Calculated properties

| formula | functional | net spin moment [μ_B/atom] |
|---|---|---|
| CdI2-type I2Mg | r2SCAN+rVV10 | 0.0 |